* Sn_5/α-cristobalite SiO2(101), F coverage 4.9 per nm², lowest flat-lying form: r²SCAN+rVV10 (remark: the flat form isn't level) shortest Sn-Sn distance in the cluster 2.78 Å, d_min to surface F 3.52 Å, overall charge state of the cluster from Bader charge analysis 0.12 e, net spin magnetisation of the cluster by Hirshfeld partitioning 0.0 Bohr magnetons, adhesion energy from a single-point free-cluster reference at the supported geometry (positive if bound) 0.46 eV